Cu2I6Zr (Pc, monoclinic); r²SCAN+D4; density: 5.00 g/cm³
GdHf6O16Ta (P1, triclinic); HSEsol; density: 10.05 g/cm³; energy above competing phases: 34 meV/atom
B1 NSc; DFT-r2SCAN; density: 4.30 g/cm³; energy above competing phases: -280 meV/atom; cohesive energy: 6.59 eV/atom; vs experimental value: density 4.21 g/cm³ (cubic, theoretical density), cohesive energy 6.7 eV per atom (rock-salt)
C13Nb12W (R-3, rhombohedral); DFT-r2SCAN; density: 8.31 g/cm³; energy above competing phases: 38 meV/atom; cohesive energy: 7.65 eV/atom; states at Fermi level: 0.36 per eV per atom
KCa2PdSbO6 (C2/c); r²SCAN+rVV10; density: 4.76 g/cm³; energy above competing phases: 67 meV/atom; cohesive energy: 4.82 eV/atom
B2KO5TlZn (P-1, triclinic); DFT-r2SCAN; density: 4.52 g/cm³; energy above competing phases: 32 meV/atom; cohesive energy: 5.18 eV/atom
BeCsRbSiTe4 (C2, monoclinic); r²SCAN+rVV10; density: 4.36 g/cm³; energy above competing phases: 17 meV/atom; cohesive energy: 3.26 eV/atom
BaHfN2 (Pna21); DFT-r2SCAN; density: 7.22 g/cm³; energy above competing phases: 38 meV/atom; cohesive energy: 6.03 eV/atom
BiZnO2F (P4mm); r²SCAN+rVV10; density: 7.64 g/cm³; energy above competing phases: 36 meV/atom; cohesive energy: 4.00 eV/atom
Ag4CaO12W3 (P2/c, monoclinic); DFT-r2SCAN; density: 7.62 g/cm³; energy above competing phases: 22 meV/atom; cohesive energy: 5.41 eV/atom
S22W7 (P1, triclinic); r²SCAN+rVV10; density: 5.22 g/cm³; energy above competing phases: 22 meV/atom; cohesive energy: 5.00 eV/atom
Ir14Mo10Ru15Zn21 (C2/m, monoclinic); DFT-r2SCAN; density: 12.90 g/cm³; energy above competing phases: 46 meV/atom; cohesive energy: 4.90 eV/atom; states at Fermi level: 0.51 per eV per atom
CSbTh2 (R-3m, rhombohedral); DFT-r2SCAN; density: 9.85 g/cm³; energy above competing phases: 75 meV/atom; cohesive energy: 6.23 eV/atom; states at Fermi level: 0.61 per eV per atom
FeO48PSi22 (P1, triclinic); DFT-r2SCAN; density: 2.68 g/cm³; energy above competing phases: 29 meV/atom; cohesive energy: 6.35 eV/atom
Au2Ba6HfO10Sc2 (I4/mmm, tetragonal); DFT-r2SCAN; density: 6.79 g/cm³; cohesive energy: 5.84 eV/atom
2H-AlCuO2 (P63/mmc, hexagonal); DFT-r2SCAN; density: 5.14 g/cm³; energy above competing phases: -27 meV/atom; cohesive energy: 5.58 eV/atom; vs experimental value: AlCuO2 (rhombohedral, R-3m): density 5.104 g/cm³ (X-ray)